Computed values

MnBiSbTe4, atomically thin sheet | LDA (VWN) | magnetic moment 0.7 Bohr magnetons per atom